Calculated properties

PET-OMat-S (machine-learned potential) predicts that the Si_Ge defect in Co6BGe2 [P-62m] (1-in-6 replacement) has a substitution energy E_sub of -0.83 eV. optB88-vdW predicts that the Pt_Ru defect (4-fold site) in Y3Ru3Ga8 [C2/m] (1-in-6 replacement) (remark: doubtful: it includes the strain energy of another functional's geometry) has a substitution energy E_sub of -1.25 eV. r²SCAN+D3(BJ)-ATM gives the Ag_Hg defect in HgGa2Se3Te [P1] (1-in-5 replacement) (remark: doubtful: it includes the strain energy of another functional's geometry) a substitution energy E_sub of 0.87 eV. r²SCAN+SOC predicts that the La_Mg defect (site 1 of 2) in MgCd2ZnO4 [Cm] (1-in-4 replacement) (remark: doubtful: it includes the strain energy of another functional's geometry) has a substitution energy E_sub of -1.57 eV. r2SCAN meta-GGA gives the Zn_Cu defect in Cs5CuO2Te [P4/mmm] (1-in-4 replacement) a substitution energy E_sub of 0.18 eV. vdW-DF2 predicts that the Mo_Cr defect in SrCrO4 [I41/a] (1-in-4 replacement) (remark: doubtful: it includes the strain energy of another functional's geometry) has a substitution energy E_sub of -1.32 eV. DFT (PBEsol) gives the Si_C defect (next to 6 Zr) in HfZr3C2 [P-3m1] (1-in-12 replacement) a substitution energy E_sub of 1.91 eV. r2SCAN meta-GGA gives Rh substituting for Ir in SrCa2LaIr [P2/m] (1 in 6) a substitution energy E_sub of 0.09 eV. DFT (PBEsol) predicts that the Be_In defect in hexagonal InGaO3 [P63/mmc] (1-in-6 replacement) has a substitution energy E_sub of 1.67 eV. HSE06 hybrid DFT gives Br substituting for Se (site 1 of 8) in a sheet of HfTa2TiSe8 (1 in 32) (remark: doubtful: it includes the strain energy of another functional's geometry) a substitution energy E_sub of -0.77 eV. DFT (PBEsol) predicts that Sr substituting for Ba (site 2 of 4) in Ba7Al13 [P-3m1] (1 in 14) has a substitution energy E_sub of -0.02 eV. DFT (PBEsol) predicts that the Ag_Pb defect (site 2 of 3) in Pb6CdTe7 [I4/mmm] (1-in-12 replacement) has a substitution energy E_sub of 1.43 eV.